First-principles data

HCOO* on Ir(100) (A = 1.19 nm²) was studied in r2SCAN+rVV10//rev-vdW-DF2, where its adsorbate formation energy, averaged over all adsorbates at 8.4/nm², with respect to H2O(g), CH4(g) and H2(g) equals 1.51 eV and its adsorbate formation energy, averaged over all adsorbates at 10.1/nm², with respect to H2O(g), CH4(g) and H2(g) equals 1.99 eV.
Ir replacing Ga (IrGa) in β-Ga2O3 (C2/m) (charge +1, spin 1/2, on the Ga site with 6 O at a mean 2.00 Å, about Cs symmetry, nucleus: Ga with 6 O at 1.91 to 2.14 Å, 3.13 Å from the atom with the most spin, mean of 2 alike) was studied in PBEsol on HSE06 geometries, where its C_Q(⁶⁹Ga) equals 10.4 MHz and its spin density integrated over the atom's Voronoi cell equals 0.003 electrons.